DFT results

alpha-eucryptite (LiAlSiO₄)
functional: r²SCAN
energy of formation: -3.05 eV/atom
measured: LiAlSiO4 (eucryptite): formation enthalpy -507.1 kcal/mol (298 K)